Calculated properties

At the r²SCAN+rVV10 level, 2H-NbSe2 shows a volume magnetization μ0M of 0.15 T and a spin polarization P at the Fermi energy of -55 %.